Simulation summary

cuprite (Cu2O), Zn-on-Cu substitution (Zn_Cu) by r2SCAN with HSE06 band edges (remark: spin-orbit coupling matters here, and is left out; this method missed its lab check) -> (+1/0) CTL above the VBM 1.30 eV, (+1/0) CTL below the CBM 0.73 eV
Si, S-vacancy complex (V_Si–S_Si), net magnetization 0 μB (q = 0), 1 μB (q = -1) by HISS (remark: the spin is unsure) -> generalised configuration coordinate offset ΔQ between the 0 and -1 charge states 3.70 amu^½ Å, maximum displacement of any atom between the q = 0 and q = -1 geometries 0.39 angstrom
the reaction Mo(N(CH3)2)4(g) + 2 NH3(g) → Mo(s) + 2 CH3NCH2(g) + 4 CH3NH2(g) by RPBE//rev-vdW-DF2 (remark: this method missed its lab check, putting depositions too far uphill) -> electronic contribution to the reaction energy 0.35 eV, free energy of reaction, ΔGr, at 200 °C and a partial pressure of 1 bar for each gas -2.17 eV, free energy of reaction, ΔGr, at 300 °C and a partial pressure of 1 bar for each gas -2.67 eV, free energy of reaction, ΔGr, at 400 °C and a partial pressure of 1 bar for each gas -3.16 eV
gaseous WCl5(OiPr), name: pentachloro(isopropoxo)tungsten by ωB97X-D3(BJ) -> zero-point vibrational energy 2.893 eV
the gas-phase reaction P(NEtMe)3 → PH(NEtMe)2 + MeN=CHMe by ωB97M-V//PBE0-D3(BJ) (remark: not checked against measurements) -> single-step enthalpy barrier at 298 K 275.8 kJ mol⁻¹, Gibbs free energy of activation at 298 K and 1 bar (one step) 275 kJ mol⁻¹, Gibbs free energy of activation at 500 K and 1 bar (one step) 275 kJ mol⁻¹, Gibbs free energy of activation at 700 K and 1 bar (one step) 274 kJ mol⁻¹
wurtzite GaN with Li on 12.5% of the cation sites and Hf on 25% of the cation sites, stress-free, one quasi-random Ga30Hf12Li6N48 cell, single domain by r2SCAN+rVV10 -> clamped-ion piezoelectric constant e33 -0.76 C/m², internal-strain part of the piezoelectric stress constant e33 3.52 C/m², clamped-ion elastic modulus C33 371 GPa
amorphous Ta2O5 film surface with an areal OH density of 4.7/nm², reaction [C6H6N]* + MoCl5 → Cl* + [C6H6N]MoCl4 at a full inhibitor layer of aniline (bound by aniline + OH* → C6H6N* + H2O; 3.9 per nm²), less one molecule per cell,, in-plane cell area 1.27 nm² by optB88-vdW//r2SCAN+rVV10 (remark: not checked against measurements; one patch of a glass that a learned potential made; the separated products may be too high; the slab has a lower form) -> E(separated products) − E(separated reactants) -0.16 eV
beta-Ga2O3 (C2/m), N on O's site next to a vacancy of Ga, charge +3, at a 4-fold site of Ga and a 3-fold site of O, C1 but nearly Cs symmetry, local vibrational mode: the highest of 3 by RPBE at r2SCAN's lattice (remark: its lab check passed, but had no case like this; the defect's name may not fit its relaxed structure) -> ν_harm 1004 cm⁻¹
WC (#187), free-standing 1.75 nm thick (11-20) film, thickness 12 ML, temperature 300 K, current direction [1-100] by RPBE on rescaled r2SCAN geometries (remark: not checked against measurements; functionals differ widely on its moments; another spin state competes) -> ballistic conductance normalised to width 6.22 G₀/nm, specific ballistic conductance Gb/A 0.274 ×10¹⁵ S/m², ballistic conductance per unit area normalised by its bulk value 0.995, ratio of electrical conductivity to that of the bulk for a common constant relaxation time 0.724
gaseous Se(SiH3), name: (silyl)selenium by CCSD(T)//ωB97X-D3(BJ) (remark: not checked against measurements) -> vertical ionisation energy (VIE) 9.33 eV, adiabatic ionization energy (AIE) 9.09 eV, EA (vertical) 2.50 eV, adiabatic EA 2.66 eV, VDE of the anion 2.85 eV
the gas-phase dissociation TiMeF → TiMe + F by PBE0-D3(BJ)//ωB97X-D3(BJ) (remark: not checked against measurements) -> BDE(0 K) 6.23 eV
a-SiBCN (8 at.% H, Si28B24N54C8H10 supercell), reaction Si-C + H2O → Si-OH + H-C of one molecule with one Si-C bond, at one 1.82 Å bond picked for a low transition state, with the attacked Si bonded to 3 N and 1 C, and the leaving C to 1 B and 2 Si at angles of 106° and 133° to the bond, at the transition state by r2SCAN+rVV10 (remark: the glass is a bond-switching model; other bonds change too; the attacked bond doesn't fully break) -> net Bader charge of the silicon atom under attack 3.06 e, net Bader charge on the departing C -2.45 e, Bader charge of the oxygen from the molecule -1.27 e, Bader charge on the transferred H atom 0.42 e